First-principles data

gas-phase reaction GaH2(tBu) → GaH + isobutane by transition-state theory on r2SCAN-D4//ωB97M-V (remark: not checked against measurements) -> log10 of the high-pressure rate constant in s⁻¹ (200 °C) -9.1, log10 of the high-pressure rate constant in s⁻¹ (300 °C) -5.3, log10 of the high-pressure rate constant in s⁻¹ (400 °C) -2.5
the reaction BCl3* → BCl2* + Cl* on Mo(321) precovered with 23.4 B per nm², 1.11 nm² cell by harmonic transition-state theory on RPBE//rev-vdW-DF2 (remark: the layer has a lower arrangement that the search missed; the saddle has no imaginary mode on a rigid slab; the surface itself rearranges; counts from the reactant's rearranged layer) -> log10 of the reaction probability per collision from the gas (300 °C) -7.0
gaseous Mo(NtBu)(NH2)⁻, anion of: amido(tert-butylimido)molybdenum by ωB97M-V//ωB97X-D3(BJ) -> ground-state spin multiplicity 3
ZrO<sub>2</sub>:Al,Ta (12.5 and 12.5 cat%, respectively) in the monoclinic P21/c phase, stress-free, one quasi-random Zr24Al4Ta4O64 cell by HSE06 on r2SCAN+rVV10 geometries (remark: not checked against measurements) -> calculated band gap (counting any defect levels) 4.92 eV
SiH<sub>3</sub>I* on Si-terminated IrSi(011) (setting with b < a < c) by optB88-vdW//rev-vdW-DF2 (remark: the same calculation in rev-vdW-DF2 missed its lab check on binding energies; some starts fell apart, so it may be short-lived) -> harmonic free energy of adsorption at 10 Pa (200 °C) 0.57 eV, harmonic free energy of adsorption at 10 Pa (300 °C) 0.80 eV, harmonic free energy of adsorption at 10 Pa (400 °C) 1.03 eV
the aqueous cleavage of the Ge-Si bond of GeH2(SiH3)-SiH3 (a cluster model of SiGe) by F⁻ with NH4⁺, 3 further explicit waters, etchant at 1 mol/L, its parts already together, direct path with no adduct by ωB97M-V/C-PCM//B3LYP-D4 (remark: this method missed its lab check; the change with temperature is unreliable; ωB97M-V's barriers for Ge and SiGe are far above those from measured etch rates) -> log10 of the Eyring rate per bond in s⁻¹ (80 °C, 1 mol/L of preassociated etchant) -13.9
hexagonal Ru<sub>2</sub>B<sub>3</sub> (P6<sub>3</sub>/mmc, hexagonal) by RPBE + Boltzmann transport (remark: the same calculation in r2SCAN missed its lab check) -> phonon-limited resistivity at 373 K (along a) 6.35 μΩ cm, phonon-limited resistivity at 373 K (along c) 12.7 μΩ cm, phonon-limited resistivity at 373 K (averaged over directions) 7.62 μΩ cm
amorphous SiO<sub>2</sub> with 4.1 Si-CH<sub>3</sub> groups/nm², reaction Ru(tmm)(CO)3 → RuC7H6O3(CH3)* (in which the surface's Si-C bond parts, with what it took from the surface in brackets; Ru(tmm)(CO)3 = tricarbonyl(trimethylenemethane)ruthenium), 1.45 nm² cell by optB88-vdW//r2SCAN+rVV10 (remark: r2SCAN+rVV10 missed its lab check on barriers; may include the release of crowding strain; one patch of a glass that a learned potential made; the saddle may be that of another motion; the slab may have a lower form) -> activation barrier (from the adsorbed state) 3.48 eV, transition-state energy (relative to the separated reactants) 2.77 eV
isolated B⁰–P⁰ atom pair, lowest electronic state found, relative to the separate atoms by scalar-relativistic MP2 (remark: not checked against measurements) -> interaction energy (1.4 Å apart) -1.011 eV, interaction energy (1.5 Å apart) -2.093 eV
hydroxylated monoclinic HfO2(-111), with 2.3 terminal OH and 2.3 bridging OH per nm², surface Hf atom (bonded to 5 O, and to O of the adsorbate; 1.5 Å below the adsorbate-free surface's top heavy atom) beside intact adsorbed MeCHO, coverage 0.76 per nm² by r2SCAN ΔSCF on r2SCAN+rVV10 geometries (remark: its lab check passed, but had no case like this; its calibration, in a metal, may not carry over; a bond of the surface opens; less sure for a transition metal in a compound) -> core-level Hf 4f7/2 binding energy (from the vacuum level of the adsorbate-free surface, calibrated to one measured line) 21.22 eV
[AlF<sub>5</sub>(H<sub>2</sub>O)]²⁻ in aqueous solution, octahedral, singlet by ωB97M-V/SMD//B3LYP-D4 with no outer waters -> HOMO energy -10.733 eV, LUMO energy (may be a diffuse state) 0.831 eV, continuum solvation energy -954.4 kJ/mol, dipole moment (about the center of mass) 7.82 D
isolated Mg⁰–P⁰ atom pair, lowest electronic state found, relative to the separate atoms by scalar-relativistic MP2 (remark: not checked against measurements) -> interaction energy (0.4 Å apart) 874.3 eV, interaction energy (0.45 Å apart) 674.4 eV, interaction energy (0.5 Å apart) 522.3 eV, interaction energy (0.6 Å apart) 295.1 eV, interaction energy (0.7 Å apart) 173.4 eV, interaction energy (0.8 Å apart) 107.6 eV
surface-fluorinated β-Ga<sub>2</sub>O<sub>3</sub>(010), 11.6 F nm⁻², ligand transfer F* + AlCl3 → Cl* + AlFCl2, which hands Cl to a top Ga atom (originally bonded to 3 F and 2 O), 1.37 nm² cell by HSE06-D3(BJ)//r2SCAN+rVV10 (remark: r2SCAN+rVV10 missed its lab check on barriers; a higher saddle may lie on the way; the surface is metastable, as it has a lower form) -> activation barrier (from the adsorbed state) 0.69 eV, transition-state energy (relative to the separated reactants) -1.79 eV, reverse barrier (from the adsorbed products) 0.80 eV, overall barrier (largest rise from any state to a later one, desorption included) 1.90 eV
the gas-phase dissociative electron attachment e⁻ + HfH2Cl2 → HfH2Cl + Cl⁻ by B2GP-PLYP-D3(BJ)//ωB97X-D3(BJ) (remark: not checked against measurements) -> thermochemical threshold energy at 0 K 2.04 eV
Ge (Fd-3m) with In on 1.56% of the Ge sites (6.8×10²⁰ cm⁻³), periodic array of neutral dopants, at the undoped r2SCAN lattice by DFT (r2SCAN) (remark: not checked against measurements) -> calculated change in the band gap from the dopants' lattice strain alone -0.026 eV
polar orthorhombic (Pca21) HfO2 with N on 3.12% of the anion sites and F on 3.12% of the anion sites, stress-free, Hf32O60N2F2 cell by r2SCAN+rVV10 (remark: not checked against measurements) -> Hill bulk modulus 231 GPa, Hill shear modulus 119 GPa